First-principles data

Crystal & Space group & Case & Method & Calculated electronic band gap [eV] \\
\hline
BaMgCu2P2 & P-3m1 & -3% biaxial strain parallel to (10-10) & hybrid DFT (HSE06) & 0.00 \\
SrMg4O5 & C2/m & - & hybrid DFT (HSE06) & 5.14 \\
Na4NiPtSe4 & Cm & - & HSEsol & 1.59 \\
Ba3Sr5Ti8O24 & P4/mmm & +3% biaxial strain in the (110) plane & B3LYP & 3.48 \\
ordered SnSe1.25Te0.75 & P3m1 & - & rev-vdW-DF2 & 0.00 \\
Sc2LiAgSe4 & Ima2 & - & hybrid DFT (HSE06) & 1.54 \\
HfW2S8 & P-3m1 & - & vdW-DF2 & 0.93 \\
BeHgGeSe4 & I-4 & - & r2SCAN+D3(BJ) & 1.28 \\